Simulation summary

amorphous SiO2 with 4.1 OH per nm², reaction O-H* + Si(NCO)4 → O-Si(NCO)3* + HNCO, 1.45 nm² cell, gas at 10 Pa by transition-state theory on HSE06-D3(BJ)//r2SCAN+rVV10 (remark: r2SCAN+rVV10 missed its lab check on sticking probabilities; one patch of a glass that a learned potential made; the slab has a lower form) => log10(k_−1/s⁻¹) for the reverse step at 250 °C 0.5, base-10 logarithm of the reactive sticking coefficient, 250 °C -9.6